DFT results

tetragonal NiRh5 [#123] by DFT (PBEsol) -> unit cell dimension a 2.664 Å, c 11.00 Å, calculated density 12.20 g/cm^3, ⟨dNN⟩ 2.607 Å
monoclinic Al4CdAs2P2S [#6], -1.5% isotropic strain within the (001) plane by HSE06 hybrid DFT -> unit cell dimension a 6.761 Å, lattice parameter b 3.904 Å, c 16.63 Å, calculated density 3.543 g/cm^3, ⟨dNN⟩ 2.372 Å, shortest As–X distance (X in the first shell) 2.419 Å
monoclinic AgBaN [#15], ε_[010] = +1.2%, uniaxial by r2SCAN meta-GGA -> unit cell dimension a 15.22 Å, lattice parameter b 5.895 Å, c 9.465 Å, calculated density 6.277 g/cm^3, ⟨dNN⟩ 2.326 Å, shortest Ba–X distance (X in the first shell) 2.762 Å
triclinic C4H6N4O3Se2 [#2] by HSE06+D3 -> unit cell dimension a 5.473 Å, lattice parameter b 8.980 Å, c 9.577 Å, calculated density 2.413 g/cm^3, ⟨dNN⟩ 1.257 Å, shortest O–X distance (X in the first shell) 1.235 Å